Calculated properties

* reduced-density amorphous InGaZnO4 (ρ = 4.75 g cm⁻³), O atom (neighbours Zn at 1.98 Å (which has 4 O), In at 2.10 Å (4 O), Zn at 2.11 Å (4 O), In at 2.17 Å (5 O); 2.49 Å from the defect) at an O vacancy (charge +2; the missing O was bonded to 1 In, 1 Ga and 1 Zn; nearest metals Ga at 2.1 Å, In at 2.5 Å, Zn at 2.5 Å, In at 3.3 Å and Ga at 3.4 Å): HSE06 ΔSCF on r2SCAN geometries (remark: not checked against measurements; a learned potential made the glass; without the cell's charged background, about 0.2 eV higher per unit of positive charge) core-level O 1s binding-energy shift (relative to its element's mean in the defect-free film) 0.57 eV